{"formula": "Cd7MgO8", "sg": "P3m1, No. 156", "xc": "AMSET without the carriers' screening of phonons (r2SCAN's bands fitted to HSE06's, with spin-orbit coupling)", "Fröhlich scattering fraction for electrons in the impurity-free crystal at 900 K [%]": 86, "AMSET peak σS² along the most favourable axis divided by σS² along the least favourable axis at equal n-type doping and 900 K": 1.0, "n-type PF_max at 900 K (AMSET, best axis) [μW/(cm K²)]": 4.3, "electron conductivity σn at 900 K (10¹⁹ electrons/cm³, AMSET) [S/cm]": 51, "μe (n = 10¹⁹ cm⁻³, 900 K, AMSET) [cm2/V·s]": 32}
{"formula": "AlInO3", "sg": "P6_3/mmc, No. 194", "xc": "AMSET without the carriers' screening of phonons (r2SCAN's bands fitted to HSE06's, with spin-orbit coupling)", "Fröhlich scattering fraction for electrons in the impurity-free crystal at 900 K [%]": 99, "AMSET peak σS² along the most favourable axis divided by σS² along the least favourable axis at equal n-type doping and 900 K": 1.0, "n-type PF_max at 900 K (AMSET, best axis) [μW/(cm K²)]": 2.8, "electron conductivity σn at 900 K (10¹⁹ electrons/cm³, AMSET) [S/cm]": 25, "μe (n = 10¹⁹ cm⁻³, 900 K, AMSET) [cm2/V·s]": 16}
{"formula": "CaP2Sr", "sg": "P-62m, No. 189", "xc": "AMSET without the carriers' screening of phonons (r2SCAN's bands fitted to HSE06's, with spin-orbit coupling)", "Fröhlich scattering fraction for electrons in the impurity-free crystal at 900 K [%]": 88, "AMSET peak σS² along the most favourable axis divided by σS² along the least favourable axis at equal n-type doping and 900 K": 10.2, "n-type PF_max at 900 K (AMSET, best axis) [μW/(cm K²)]": 56.9, "electron conductivity σn at 900 K (10¹⁹ electrons/cm³, AMSET) [S/cm]": 17, "μe (n = 10¹⁹ cm⁻³, 900 K, AMSET) [cm2/V·s]": 10}
{"formula": "AgAlBe2Te4", "sg": "I-42m, No. 121", "xc": "AMSET without the carriers' screening of phonons (r2SCAN's bands fitted to HSE06's, with spin-orbit coupling)", "Fröhlich scattering fraction for electrons in the impurity-free crystal at 900 K [%]": 94, "AMSET peak σS² along the most favourable axis divided by σS² along the least favourable axis at equal n-type doping and 900 K": 1.3, "n-type PF_max at 900 K (AMSET, best axis) [μW/(cm K²)]": 40.1, "electron conductivity σn at 900 K (10¹⁹ electrons/cm³, AMSET) [S/cm]": 42, "μe (n = 10¹⁹ cm⁻³, 900 K, AMSET) [cm2/V·s]": 26}